Calculated properties

crystal, symmetry, case, method, remark, result
hexagonal La2O3, -, "pair made of La-site Si and La-site Sr, charge 0, atom: Sr with 7 O at 2.41 to 2.90 Å, part of the defect", PBEsol ΔSCF on r²SCAN geometries, "such values missed their lab check, which had only other elements", Sr 3d binding energy minus that of strontium substituting for lanthanum in charge state -1 0.22 eV
monoclinic HfO2, No. 14, "pair made of Hf-site Nb and Hf-site Sr, charge -1, atom: Sr with 7 O at 2.28 to 2.47 Å, part of the defect", HSE06 ΔSCF on r²SCAN geometries, "such values missed their lab check, which had only other elements", Sr 3d binding energy minus that of strontium substituting for hafnium in charge state -2 0.38 eV